Computed values

Calculations on orthorhombic zirconium monosilicide (ZrSi) (Cmcm) (0.2 at.% excess Zr) with PBEsol + transition-state theory with r2SCAN vibrations (remark: the same calculation in r2SCAN missed its lab check on diffusion in compounds; a lower path may exist) yield an Arrhenius activation energy of the c-axis mass-transport diffusion coefficient of Zr (not the tracer coefficient) at 300 °C of 2.53 eV, a log₁₀ of the c-axis Zr diffusivity for net mass transport (not the tracer diffusivity) in cm²/s at 100 °C of -38.0, a log₁₀ of the c-axis Zr diffusivity for net mass transport (not the tracer diffusivity) in cm²/s at 300 °C of -26.0 and a log₁₀ of the c-axis Zr diffusivity for net mass transport (not the tracer diffusivity) in cm²/s at 400 °C of -22.7.
With r2SCAN + transition-state theory with r2SCAN vibrations, we obtain for tetragonal zirconium trialuminide (Al3Zr) (I4/mmm) (0.2 at.% excess Zr, D023 structure) (remark: this method missed its lab check on diffusion in compounds; may not be converged with the cell's size; a lower path may exist) an Arrhenius activation energy of the c-axis mass-transport diffusion coefficient of Zr (not the tracer coefficient) at 300 °C of 3.46 eV, a log₁₀ of the c-axis Zr diffusivity for net mass transport (not the tracer diffusivity) in cm²/s at 100 °C of -49.9, a log₁₀ of the c-axis Zr diffusivity for net mass transport (not the tracer diffusivity) in cm²/s at 300 °C of -33.6, a log₁₀ of the c-axis Zr diffusivity for net mass transport (not the tracer diffusivity) in cm²/s at 400 °C of -29.1, a D_0 of Zr for net transport (not tracer), ∥ c of 0.0006 cm²/s and a V_a of D_Zr parallel to the c-axis (net-transport diffusivity, not tracer) of 1.01 atomic volumes.